With DFT (r2SCAN), we obtain for aluminum at the coincidence-lattice interface between Cu(111) and the N-terminated (000-1) face of wurtzite-structure AlN (most stable site, one solute atom per 0.72 nm², matched at 13:9 surface cells, rotated by 13.9°, AlN strained by -2.2% and -2.2%) (remark: an idealized interface, with no sites tried inside the AlN) a shortest Al-N distance from the solute of 2.06 Å, a shortest Al-Cu distance from the solute of 2.54 Å, a shortest Al–Al interatomic distance involving the solute of 2.68 Å, an Al solute charge from Bader analysis of 2.02 e and a site volume of the Al solute from Voronoi tessellation of 12.2 Å3.
Calculations on the reaction WBr5* + SiH3* → WBr4* + SiH3Br* on Si-terminated tetragonal WSi2(112) with harmonic transition-state theory on RPBE//rev-vdW-DF2 (remark: further bonds break past the saddle) yield a log10 of the forward rate constant in site⁻¹ s⁻¹ at 200 °C and unit coverages of 6.1, a log10 of the forward rate constant in site⁻¹ s⁻¹ at 300 °C and unit coverages of 7.5 and a log10 of the forward rate constant in site⁻¹ s⁻¹ at 400 °C and unit coverages of 8.5.
Calculations on a Mn_Ti center in anatase (titanium dioxide) (in its lowest form at each charge) with DD-r²SCAN (remark: the supercell may bias an open shell's anisotropy; not checked against measurements) yield a dE_f/dε for biaxial strain in the (001) plane, tension positive, q = 0 of 15 meV/% and a slope of defect formation energy vs. axial tensile strain, uniaxial stress in the [100] direction, q = 0 of 6 meV/%.
Calculations on a Hf_Zn center in zincite (zinc oxide) (charge +2, no free-carrier scattering, 1e20 defects/cm³, averaged over directions) with r²SCAN + T-matrix and Boltzmann transport (remark: this method missed its lab check on dopants that give free carriers; the change in the bonds probably reaches beyond the atoms calculated) yield a LTC at 300 K with the defect modelled solely by its mass difference ΔM of 32.0 W/(m K).
With PBE0-D3(BJ)/SMD//B3LYP-D4 with 12 explicit outer waters, we obtain for [Au(H2O)4]³⁺(aq) + C3H4N2(aq) ⇌ [Au(C3H4N2)(H2O)3]³⁺(aq) + H2O (ligand, in any protonation state: pyrazole) (remark: the same calculation in ωB97M-V/SMD missed its lab check; the method's mean absolute error on like measurements is 2.2 log units) a log₁₀ K_bind (25 °C) of 9.9.
With r²SCAN+rVV10, we obtain for the reaction [CHO2]* + Hf(NMe2)4 → NMe2* + [CHO2]Hf(NMe2)3 (Hf(NMe2)4 = tetrakis(dimethylamido)hafnium) at a full inhibitor layer of HCOOH (bound by HCOOH + OH* → CHO2* + H2O; 4.1 per nm²) on amorphous SiO2 with 4.1 OH per nm² (1.45 nm² cell) (remark: an unconfirmed saddle; one patch of a glass that a learned potential made; the slab has a lower form) a dTS(Hf–O), reacting atoms of 4.09 Å, a dTS(N–Si), reacting atoms of 2.92 Å, a dTS(Hf–N), reacting atoms of 2.24 Å and a dTS(O–Si), reacting atoms of 1.64 Å.
Calculations on the gas-phase reaction Ga(tBu)3 → GaH(tBu)2 + Me2C=CH2 with ωB97M(2)//PBE0-D3(BJ) (remark: not checked against measurements) yield a ΔH(298 K) of reaction of 77.1 kJ mol⁻¹.
With HSE06 on r²SCAN geometries, we obtain for β-Ga2O3 (C2/m) with Ge on 8.33% of the Ga sites (3.2×10²¹ cm⁻³) (periodic array of neutral dopants, site beside 4 O, at the undoped r2SCAN lattice, site symmetry m, no spin-orbit coupling) (remark: not checked against measurements) a computed host bandgap before doping of 4.151 eV.
Calculations on the substitutional-interstitial Ti-C pair (Ti on the Ir site) in iridium (Fm-3m, no. 225) (108-site supercell, 2.14 Å apart, sharing 4 host neighbours, C beside 5 Ir) with RPBE on rescaled r²SCAN geometries (remark: not checked against measurements; the interaction reaches far, so further shells and periodic images may matter) yield an Eb (positive if bound) of 0.275 eV.
With r²SCAN+rVV10, we obtain for Sr-site-substituted SrZrO3 in the perovskite structure (2 Ba per 8 f.u.) (one quasi-random cell, stress-free, space group P21/m) (remark: not checked against measurements) a maximum oxygen offset with respect to its site in the ideal structure of 0.45 Å.
Calculations on pseudomorphic Zr on single-layer WS2 (2 monolayers) with r²SCAN+rVV10 yield a work function, φ of 4.11 eV, a minimum first-layer–substrate S distance of 2.61 Å, an absolute value of the Hirshfeld-projected spin moment per atom, top layer of 1.08 μB and a top-layer d-band centroid relative to the Fermi energy of 1.48 eV.
With HSE06 on r²SCAN geometries, we obtain for a Zn atom (bonded to 4 O; 3.20 Å from the defect) at interstitial H (charge +1; as a hydroxyl; nearest metals Ga at 2.4 Å, In at 2.6 Å, Zn at 3.2 Å, Zn at 3.4 Å and Ga at 3.8 Å) in a-InGaZnO4 (low density, 5.24 g/cc) (remark: such values missed their lab check; a learned potential made the glass; the structure isn't a minimum in HSE06) a QCC C_Q for Zn-67 of 32.6 MHz.
Calculations on polar orthorhombic (Pca21) HfO2 (stress-free, uniform polarization reversal with the polar and spacer layers swapping roles) with r²SCAN+rVV10 (remark: not checked against measurements; another path to the same state is lower) yield a ferroelectric switching energy barrier of 92.8 meV per formula unit.
With B3LYP-D4/C-PCM with no outer waters, we obtain for [WO(C3H4O3)(OH)2(H2O)](aq) (distorted octahedral, singlet, ligand bound by 1 alcohol O and 1 carboxyl O; ligand, in any protonation state: L-lactate) a bond length from W to the ligand's alcohol O of 1.914 Å, a d(W–O_carboxyl) of 2.060 Å, a W–oxo bond length of 1.715 Å, a W–OH distance of 1.900 Å and a r(W–O_water) of 2.381 Å.
Calculations on the aqueous cleavage of the Ge-S bond of Ge(OH)3-SGeH3 (a cluster model of sulfur-passivated germanium) by HF with H3O⁺ (3 further explicit waters, etchant at 1 mol/L, its parts already together, associative path) with ωB97M-V/C-PCM//B3LYP-D4 (remark: this method missed its lab check; in ωB97M-V/SMD it lies below a neighboring minimum, so is no barrier from that side) yield an activation free energy ΔG‡ from the isolated reactants to TS1 at 25 °C (H transfer with formation of the Ge-F bond) of 46.1 kJ mol⁻¹ and a free energy at 25 °C of the third activated complex (cleavage of the Ge-S bond) with the separated reactants taken as zero of 40.6 kJ mol⁻¹.
With PBEsol (partly with r²SCAN force constants) + T-matrix and Boltzmann transport, we obtain for a N_C center in diamond (carbon) (charge -1, no free-carrier scattering, 1e20 defects/cm³) (remark: the same calculation in r2SCAN missed its lab check on dopants that give free carriers; from a small supercell, whose images affect the defect strongly) an average phonon-defect scattering rate at 4 THz due to force-constant changes only of 0.21 ns⁻¹, an average phonon-defect scattering rate at 6 THz due to force-constant changes only of 1.2 ns⁻¹, an average phonon-defect scattering rate at 8 THz due to force-constant changes only of 4.8 ns⁻¹, an average phonon-defect scattering rate at 12 THz due to force-constant changes only of 45 ns⁻¹, an average phonon-defect scattering rate at 16 THz due to force-constant changes only of 110 ns⁻¹ and an average phonon-defect scattering rate at 24 THz due to force-constant changes only of 62 ns⁻¹.
Calculations on copper interstitial in amorphous GeSe (charge +1, Fermi level at mid-gap, mean over cells' lowest sites) with DD-PBE0 on r²SCAN geometries (remark: not checked against measurements; a learned potential made the glass) yield an E_sol (ref. free Cu atom) of -3.32 eV.
Calculations on monoclinic β-Ga2O3 (C2/m) with 4.17% of the Ga atoms replaced by Tl (1.6×10²¹ cm⁻³) (periodic array of neutral dopants, site beside 6 O, at the undoped r2SCAN lattice, site symmetry m, no spin-orbit coupling) with HSE06 on r²SCAN geometries (remark: not checked against measurements; other states lie between the host-like edges) yield a computed gap between occupied and unoccupied bands of the doped supercell at the sampled k-points of 3.936 eV.
Calculations on As on Ga's site in wurtzite GaN (P63mc) (charge +1, spin 1/2, about C3v symmetry) with hybrid DFT (HSE06) (remark: this charge is never the stable one) yield a total net spin on arsenic atoms of 0.19 electrons, a total net spin on gallium atoms of 0.05 electrons and a total net spin on nitrogen atoms of 0.76 electrons.
With DFT (r2SCAN), we obtain for Si impurity at the Σ9 (221)[1-10] symmetric tilt grain boundary in face-centered cubic Cu (substituting for Cu 2.2 Å from the boundary plane, one solute atom per 0.77 nm²) (remark: this method missed its lab check) an E_seg vs. substitutional solute in bulk Cu (E_seg < 0: segregation favored) of -0.06 eV.
With ωB97M-V//r²SCAN+rVV10, we obtain for the reaction Sn(hfac)3* + F* → Sn vacancy + SnF(hfac)3(g) at a top Sn atom (originally bonded to 6 F) on SnF4(001) (1.65 nm² cell) (remark: not checked against measurements; a state may be metastable; crowded by its periodic images) an etch product desorption energy of 2.45 eV.
With r²SCAN+rVV10, we obtain for wurtzite Al0.75Sc0.25N with silicon substituted on 6.25% of cation sites and a compensating cation-vacancy concentration of 2.08% of cation sites ((0001) film at -1% biaxial strain, one quasi-random Al32Sc12Si3N48 cell) (remark: this method missed its lab check) an electronic dielectric constant in the basal plane of 4.79 and an εzz^∞ (z ∥ c) of 5.01.
With DFT (r2SCAN), we obtain for Nb (Im-3m) (in shear on (112) along [-1-11], other stresses relaxed) (remark: the structure may change to another form before the highest stress) a relative volume change at 2.4% shear strain of 0.0 %, a relative volume change at 3% shear strain of 0.0 %, a relative volume change at 3.5% shear strain of 0.1 %, a relative volume change at 5.2% shear strain of 0.1 %, a relative volume change at 7% shear strain of 0.1 % and a relative volume change at 10.5% shear strain of 0.3 %.
With r²SCAN+rVV10, we obtain for a Pca2_1 Hf0.5Zr0.5O2 (011) slab in vacuum (8 cation layers) (polar axis c, Hf and Zr in alternate planes, with 1 × (NH2⁻ added on the positive face and H⁺ added on the negative face) per 37 Å² cell) (remark: not checked against measurements) a mean metal–NH2 distance for NH2 bonded to 1 metal atom at the positive polar face of 2.03 Å, an average Bader charge of NH2 coordinated to 1 cation on the positively polarized surface of -0.59 e, a mean M–(μ_2-O) bond distance on the face with positive bound charge of 1.98 Å, an average q_Bader of O bound to 2 cations (P+ face) of -1.25 e, a mean M–(μ_3-O) bond distance on the face with positive bound charge of 2.10 Å and an average q_Bader of O bound to 3 cations (P+ face) of -1.30 e.
Calculations on a C atom (bonded to H, C and N; one of 2 alike) of intact adsorbed 1,3-dimethylimidazol-2-ylidene on (100)-oriented Si0.5Ge0.5 in the 2×1 dimer reconstruction with one chemisorbed H at every dimer atom (coverage 0.82 per nm²) with r²SCAN ΔSCF on r²SCAN+rVV10 geometries (remark: not checked against measurements; one random arrangement of the alloy; at best metastable, as a reacted form is lower; a bond of the surface opens; less sure, as electrons probably drifted into a level that the hole pulls down) yield a core-level C 1s binding-energy shift (relative to C bonded to H, C and N in gaseous IMe) of 0.77 eV and a final-state (screening) part of the C 1s shift (relative to C bonded to H, C and N in gaseous IMe) of -1.60 eV.
Calculations on CN adsorbed on Al/Ni-terminated NiAl(110) (0.94 nm² cell) with rev-vdW-DF2 yield a work function at a coverage of 1.1 per nm² of 4.89 eV, a mean Bader charge per adsorbate at 1.1 per nm² of -1.39 e, a work function at a coverage of 3.2 per nm² of 5.01 eV, a mean Bader charge per adsorbate at 3.2 per nm² of -1.24 e, a work function at a coverage of 4.3 per nm² of 4.91 eV and a mean Bader charge per adsorbate at 4.3 per nm² of -1.32 e.
Calculations on wurtzite ZnO with 25% Be on the cation sublattice (stress-free, one quasi-random Zn36Be12O48 cell, single domain) with r²SCAN+rVV10 (remark: this method missed its lab check; functionals disagree widely) yield a piezoelectric charge coefficient (d33) of 8.3 pm/V and a thin-film piezoelectric coefficient d33,f along c, substrate-clamped of 4.48 pm/V.
Calculations on the aqueous reaction HF + Si(OH)3(CH2OH) → CH3OH + SiF(OH)3 (undissociated molecules at 1 mol/L in pure water, no explicit solvent) with PBE0-D3(BJ)/SMD//B3LYP-D4 (remark: checked against only a few measurements; the continuum hydrates HF too weakly) yield a ΔG_rxn at 25 °C of -146.9 kJ mol⁻¹.
Calculations on Sn at the coincidence interface of Cu(111) with Si-terminated 3C-SiC(111) (one solute atom per 0.72 nm², matched at 13:9 surface cells, rotated by 13.9°, SiC strained by -1.4% and -1.4%) with DFT (PBEsol) (remark: not checked against measurements; an idealized interface, with no sites tried inside the SiC) yield an E_seg,min (from a bulk Cu substitutional site, negative if bound) of -0.19 eV.
With r²SCAN with semicore states, we obtain for an O atom (bonded to 4 Zn at 1.93 to 2.02 Å) (the higher in coupling of 2 such) in amorphous GaZnO_x (Ga/Zn = 1/5) (defect-free, quenched sample 2) (remark: such values missed their lab check; a learned potential made the glass) a ¹⁷O C_Q of 1.78 MHz.
Calculations on gaseous InF2Cl with PBE0-D3(BJ) yield an In-F internuclear separation (center-ligand) of 1.923 Å, an In-Cl internuclear separation (center-ligand) of 2.278 Å, an IAO atomic charge at the In centre of 1.50 e and a Q_Bader of the central In of 1.92 e.
Calculations on gaseous In(Me-amd) (name: (N,N'-dimethylacetamidinato)indium) with B2GP-PLYP-D3(BJ)//ωB97X-D3(BJ) (remark: not checked against measurements) yield a VIE of 7.39 eV and an adiabatic ionization potential of 7.06 eV.